## wurtzite AlN with In on 33.3% of the cation sites, (0001) film at +2% biaxial strain, one quasi-random Al32In16N48 cell
PBEsol results
remark: not checked against measurements
longitudinal wave velocity along the c axis at constant electric displacement: 7.91 km/s

## wurtzite GaN alloyed with La at 25% of the cation sites, fully relaxed, single Ga36La12N48 SQS
LDA results
remark: not checked against measurements
longitudinal wave velocity along the c axis at constant electric displacement: 6.26 km/s

## wurtzite GaN alloyed with Gd at 8.33% of the cation sites, (0001) film, +3% epitaxial strain, one Ga44Gd4N48 SQS supercell
PBEsol results
remark: not checked against measurements
longitudinal wave velocity along the c axis at constant electric displacement: 6.92 km/s

## AlN (wurtzite), Ge content 6.25% of cation sites, compensating cation vacancies 2.08% of cation sites, fully relaxed, single Al44Ge3N48 SQS
HSE06 results
longitudinal wave velocity along the c axis at constant electric displacement: 10.66 km/s

## wurtzite Al0.67Sc0.33N with Ti on 8.33% of the cation sites and C on 8.33% of the anion sites, stress-free, one quasi-random Al28Sc16Ti4C4N44 cell
HSE06 results
longitudinal wave velocity along the c axis at constant electric displacement: 8.45 km/s

## wurtzite Al0.83Sc0.17N with O on 12.5% of the anion sites and compensating vacancies on 4.17% of the cation sites, stress-free, one quasi-random Al38Sc8N42O6 cell
LDA results
longitudinal wave velocity along the c axis at constant electric displacement: 9.20 km/s

## wurtzite Al0.75Sc0.25N alloyed with Be at 2.08% of the metal sites and O at 2.08% of the non-metal sites, fully relaxed, single Al35Sc12BeN47O SQS
HSE06 results
longitudinal wave velocity along the c axis at constant electric displacement: 9.32 km/s

## AlN (wurtzite), Zr content 6.25% of cation sites, compensating cation vacancies 2.08% of cation sites, (0001) film, +1% epitaxial strain, one Al44Zr3N48 SQS supercell
r²SCAN+rVV10 results
remark: not checked against measurements
longitudinal wave velocity along the c axis at constant electric displacement: 10.00 km/s